Compound & Space group & Case & Method & Remark & Result \\
\hline
AlGaN2 & P4/mmm & - & WC & doubtful: it includes the strain energy of another functional's geometry & formation energy referenced to the Fm$\bar{3}$m phases of AlN and GaN 34.95 meV atom⁻¹ \\
calcium nitride chloride & P$\bar{3}$m1 & - & DFT (PBE) & - & computed energy band gap 2.20 eV \\
HfVO$_4$ & Pc & - & PET-OMat-S (machine-learned potential) & without LO-TO splitting & highest optical phonon frequency at Γ 733 cm^-1 \\
ScGaAlN$_3$ & P3m1 & (11$\bar{2}$0) face, 4.6 Å thick film & DFT (PBE) & - & EA 3.63 eV \\
Mg$_3$Sc & - & film, in (111) orientation,, thickness ≈ 8 Å, Al substituted for the outermost Mg & DFT (PBE) & - & E$_{vac}$ − E$_F$ 4.11 eV \\
HfZr2Se6 & P-3m1 & neutral Zr vacancy, 36-atom cell & r2SCAN+rVV10 & doubtful: the moment doesn't fit the electron count, so bands are partly filled on this k-mesh & total magnetic moment per cell 2.133 μB; largest atomic spin magnetic moment 0.251 μB \\
PtPdSi & I$\bar{4}$m2 & (100) face, 8.1 Å thick film & vdW-DF-cx & - & E$_{vac}$ − E$_F$ 5.03 eV \\
YScSi3N4O3 & Cmm2 & - & DFT (PBEsol) & - & density 3.956 g/cc; nearest-neighbor distance averaged over all atoms 1.775 Å; lattice constant a 10.53 Å; b-axis lattice constant 10.70 Å; c lattice constant 4.801 Å; average distance between Y and its 9 nearest neighbours 2.532 Å \\
Hf$_3$ZrO$_8$ & Pmm2 & neutral oxygen vacancy (site 5 of 6), 24-atom supercell & PBE0@PBE & - & computed largest gap near E$_F$ 3.352 eV; computed energy of the lowest unoccupied state relative to the highest occupied state 2.607 eV \\
magnesium metagermanate & - & film, in (100) orientation,, ~11 Å thick, indexed on the ordered crystal's axes & DFT (PBEsol) & - & EA 4.59 eV \\
GaAl$_2$As$_3$ & C2/m & neutral arsenic antisite on the gallium site, 30-atom supercell & WC & - & density of states within about 0.4 eV of the Fermi energy 0.404 states/eV per atom \\
lithium thiophosphate & I$\bar{4}$2m & (100) face, 14.0 Å thick film & r2SCAN meta-GGA & - & EA 3.72 eV \\
Al$_2$GaSe$_2$S & - & 2D form & DFT (PBE) & - & nearest-neighbor distance averaged over all atoms 2.405 Å; distance between the outermost atomic planes 5.022 Å; lattice constant a 3.725 Å; b-axis lattice constant 19.37 Å; average distance between Ga and its 4 nearest neighbours 2.491 Å; average distance between Al and its 4 nearest neighbours 2.452 Å \\
CaSeO4 & I41/a & (001) surface, 11.6 Å film & DFT (PBEsol) & - & EA 4.12 eV \\
WMoTe$_4$ & P$\bar{6}$m2 & neutral tellurium vacancy (next to 3 W), vs. pure elements, 24 atoms/cell & DFT-LDA & doubtful: it includes the strain energy of another functional's geometry & formation energy 3.16 eV \\
Zr$_3$GeO$_8$ & I$\bar{4}$2m & niobium-for-zirconium substitution (4-fold site), sublattice concentration 1/6 & RPBE & - & total magnetic moment per cell 1 μB; largest atomic spin magnetic moment 0.413 μB \\